Computed values

When BaSrTi2O6 in Fm-3m is calculated with DFT-LDA (remark: doubtful: the cell and its end members may not have kept one structure), the excess enthalpy over a mechanical mixture of Pm-3m SrTiO3 and Pm-3m BaTiO3 is 7.015 meV atom⁻¹.